Simulation summary

[transition-state theory on ωB97M-V//r2SCAN+rVV10] amorphous WO3 with 4.1 OH/nm² (model of the native oxide on W), (dimethylamino)trimethylsilane adsorbed, lateral cell area 1.46 nm², under 10 Pa of gas (remark: not checked against measurements; one patch of a glass that a learned potential made): log10(equilibrium coverage) of the molecularly adsorbed species at 250 °C, as a fraction of sites and with reactions neglected = -8.1
[r2SCAN] sphalerite ZnSe, H in an interstitial position (H_i), charge +1, C3v symmetry, atom: the defect's H, with 1 Se as neighbours: largest principal self-force constant with all other atoms frozen = 19.7 eV/Å², self-force constant along the middle principal axis with the rest of the lattice frozen = 0.44 eV/Å², lowest eigenvalue of the single-atom Hessian (all other atoms frozen) = 0.43 eV/Å², harmonic ZPE(H) − ZPE(D) = 54 meV
[ωB97M-V//ωB97X-D3(BJ)] gas-phase dissociative ionization e⁻ + VEtCl3 → VEtCl2 + Cl⁺ + 2 e⁻ (remark: not checked against measurements): thermodynamic threshold (T = 0 K) = 16.15 eV
[B2GP-PLYP-D3(BJ)//ωB97X-D3(BJ)] gas-phase ion-pair formation e⁻ + HfCl4(NMe3) → HfCl4⁻ + NMe3⁺ + e⁻ (remark: not checked against measurements): thermodynamic threshold (T = 0 K) = 7.82 eV
[RPBE//rev-vdW-DF2] surface-bound PF3 on the mixed Al/Ir-terminated (110) plane of IrAl, lateral cell area: 1.02 nm² (remark: not checked against measurements): integral adsorption energy per adsorbate at 1.0 nm⁻² (negative if bound) = -1.43 eV, integral adsorption energy per adsorbate at 2.0 nm⁻² (negative if bound) = -1.41 eV, integral adsorption energy per adsorbate at 2.9 nm⁻² (negative if bound) = -1.37 eV, integral adsorption energy per adsorbate at 3.9 nm⁻² (negative if bound) = -1.33 eV, integral adsorption energy per adsorbate at 4.9 nm⁻² (negative if bound) = -0.95 eV, integral adsorption energy per adsorbate at 5.9 nm⁻² (negative if bound) = -0.54 eV
[transition-state theory on optB88-vdW//r2SCAN+rVV10] a-HfO2 (6.7 OH/nm²), reaction O-H* + Hf(NMe2)4 → O-Hf(NMe2)3* + HNMe2 (Hf(NMe2)4 = tetrakis(dimethylamido)hafnium) at a full inhibitor layer of pyrrole (bound by pyrrole + OH* → C4H4N* + H2O; 3.3 per nm²), lateral cell area 1.19 nm², under 10 Pa of gas (remark: not checked against measurements; an unconfirmed saddle; one patch of a glass that a learned potential made; with estimated vibrations): activation energy of the reaction from the adsorbed state, from the local Arrhenius slope at 250 °C = 0.95 eV, common logarithm of the forward reaction rate coefficient (per second, from the adsorbed state) at 250 °C = -1.5, log10(k_−1/s⁻¹) for the reverse step at 250 °C = 12.0, log10 γ (γ = reaction probability per collision) at 250 °C = -9.6
[RPBE//rev-vdW-DF2] reaction Co(Me-amd)2* → Co(Me-amd)* + Me-amd* on Si-terminated CoSi2(111), Me-amd: N,N'-dimethylacetamidinate (remark: no saddle, as the path falls straight to the products): energy barrier of the proposed pathway from the adsorbed reactant = 0.08 eV, energy of the highest point on the proposed path relative to the gas-phase reactant = -1.70 eV
[rev-vdW-DF2] reaction Ru(PhEt)* + O* → Ru(cyclo[C(CHCH3)CHCHCHCHCH])* + OH* on Ru(0001), PhEt: ethylbenzene (remark: this method puts whole depositions too far uphill): reaction energy for separately adsorbed reactants and products = 0.18 eV
[r2SCAN+rVV10] AlCl3 adsorbed on bare GaSb(110), coverage 0.63 per nm², intact: energy cost of deforming the surface to its adsorbed geometry = 0.40 eV, energy cost of distorting the adsorbate from its free geometry to its adsorbed geometry = 1.04 eV, ΔE_int of the deformed adsorbate and slab = -3.24 eV, nonlocal vdW term of the adsorption energy = -0.35 eV, ZPE change on adsorption = 0.02 eV, highest normal-mode wavenumber of the adsorbate in the harmonic approximation = 535 cm⁻¹
[RPBE + transition-state theory with r2SCAN vibrations] Al2Ti (Cmmm), Ti–vacancy pair on the Al sublattice, axes labelled so that a is shorter than b (remark: the same calculation in r2SCAN missed its lab check on diffusion in compounds; uses lower magnetic states in which it wasn't relaxed): log10(D_defect,b / cm² s⁻¹) at 300 °C = -16.4
[optB88-vdW//rev-vdW-DF2] NH2/TaSi2(10-12) adlayer system with Si termination, lateral cell area: 1.53 nm² (remark: not checked against measurements; the surface itself rearranges; lies above a mixture of thinner and denser layers in rev-vdW-DF2; may be far too high, as forms that rebuild the surface were set aside): average formation energy per adsorbed species at 14.4 per square nanometre, relative to NH3 and H2 in the gas phase = -0.40 eV
[transition-state theory with Eckart tunneling on r2SCAN-D4//ωB97X-D3(BJ)] gas-phase reaction CH3C(O)OH + cyclo[OSiH2OSiH2OSiH2OSiH2] → CH3C(O)OSiH2OSiH2OSiH2OSiH2OH, second reactant: a molecular model of a siloxane ring of four Si; surface modeled: silica (remark: not checked against measurements): log10 rate constant (cm3 molecule-1 s-1, 100 °C, high-P limit) = -21.6, log10 rate constant (cm3 molecule-1 s-1, 200 °C, high-P limit) = -20.3, log10 rate constant (cm3 molecule-1 s-1, 300 °C, high-P limit) = -19.5, log10 rate constant (cm3 molecule-1 s-1, 400 °C, high-P limit) = -18.8
[RPBE] Cu diffusion along the Σ7(321)[-111] STGB in fcc Al (remark: the same calculation in r2SCAN missed its lab check): energy of substitutional Cu relative to the lowest-energy Cu configuration there = 0.00 eV, energy of the Cu_Al–V_Al pair relative to the most stable Cu state there = 0.29 eV, E(Cu interstitial or interstitialcy) − E(most stable Cu state there) = 0.12 eV
[CCSD(T)//ωB97X-D3(BJ)] ionizing collision of an electron with a free ScH3 molecule producing ScH2 + H⁺ + 2e (remark: not checked against measurements): thermodynamic threshold (T = 0 K) = 16.71 eV
[CCSD(T)//PBE0-D3(BJ)] the gas-phase reaction Sb(NEt2)3 + H2O → Sb(NEt2)2(OH) + HNEt2 (remark: not checked against measurements): ΔH_298K for the reaction = -23.4 kJ mol⁻¹
[r2SCAN] InGaZnO4 (P2/m), pair made of H in an interstitial position and F in an interstitial position (H_i–F_i), Ga and Zn ordered in rows, charge 0, C1 symmetry, local vibrational mode: the highest of 6, mainly a stretch of O-H: fractional contribution of the defect's hydrogen atom to the kinetic energy of the mode = 0.94, fractional contribution to the kinetic energy of the mode from one oxygen atom located 0.97 Å from the defect hydrogen = 0.06